First-principles data

PBEsol ΔSCF on r2SCAN+rVV10 geometries gives an O atom (in CH2O2; bonded to H and C; donating an H bond to O) of reacted HCOOH (turned into C2H5O2 (with CH3 from the slab, on Si)) on amorphous SiO2 with 2.1 OSiMe3 and 2.1 OH per nm² (coverage 0.69 per nm²) (remark: its lab check passed, but had no case like this; one small patch, and a learned potential made the glass; the surface is metastable, as it has a lower form; other products may be lower) an O 1s binding energy (referenced to the vacuum level of the adsorbate-free surface, calibrated to one measured line) of 537.38 eV and an O 1s core-level shift with respect to the substrate line of -0.16 eV.
a collision-limit estimate on PBE0-D3(BJ) gives the gas-phase reaction Ta(CH2Ph)Cl4 → TaCl4 + CH2Ph (remark: not checked against measurements) an upper-bound log10 k(p→∞) at 200 °C, with k in s⁻¹ of -0.2, an upper-bound log10 k(p→∞) at 300 °C, with k in s⁻¹ of 3.3 and an upper-bound log10 k(p→∞) at 400 °C, with k in s⁻¹ of 5.8.
rev-vdW-DF2 gives the band of the Ru-C stretch of CH bonded to two C and Ru (mixed with the skeletal bend at CH bonded to two C and Ru; the higher in wavenumber of 2 such; one mode per cell) at the reacting site after the step aniline → NHPh* + H* (aniline dissociates at a bond to H) on bare Ru(0001) (1.0 nm² cell) (remark: such values missed their lab check in r2SCAN+rVV10; the product may have lower forms) a band position (harmonic approximation) of 507 cm⁻¹.
rev-vdW-DF2 gives a bilayer of α-In2Se3 (fourfold side down) on α-In2Se3 (fourfold side up) in AcBbA AbBcA stacking (at +1% biaxial strain, sites lettered from the bottom, anions in capitals) (remark: not checked against measurements; a layer's own planes slip at some shifts, so it may keep its form only by symmetry; sensitive to the choice of valence shells) an E − E(AcBbA BcCaB) of 98.25 meV per unit cell and a vertical separation between the closest atomic planes of neighboring layers of 3.814 Å.
DFT-r2SCAN predicts that zinc substituting for gallium in zinc-blende gallium monophosphide (charge -1) has a Zn-P bond length (4 nearest P atoms) of 2.35 Å and a harmonic zinc–phosphorus stretch constant for the 4 closest phosphorus atoms of 4.9 eV/Å².
r2SCAN with semicore states gives an O atom (bonded to 2 In and 2 Ga at 1.90 to 2.39 Å) in InGaZnO4 (amorphous, low density, 5.53 g/cm³) (defect-free, quenched sample 8) (remark: such values missed their lab check; a learned potential made the glass) an oxygen-17 quadrupolar coupling C_Q of 1.70 MHz.
RPBE//rev-vdW-DF2 predicts that the dissociation of adsorbed SiCl3CH3 to adsorbed CH3 and SiCl3 on Si-terminated TiSi(210) (lattice constants b < c < a) (remark: not checked against measurements) has a reaction energy at infinite separation of the adsorbed species of 0.09 eV.
PBEsol + Boltzmann transport with a constant mean free path predicts that SrCd2Ge2 [I4/mmm] (r2SCAN structure) (remark: not checked against measurements) has a transverse orbital magnetoresistance Δρ/ρ at Bλ = 100 T nm (averaged over three axes) of 2.5 %, a transverse orbital magnetoresistance Δρ/ρ at Bλ = 1000 T nm (averaged over three axes) of 64 %, an orbital Δρ/ρ (B ∥ I, three-axis average, Bℓ = 100 T nm) of 1.3 % and an orbital Δρ/ρ (B ∥ I, three-axis average, Bℓ = 1000 T nm) of 18 %.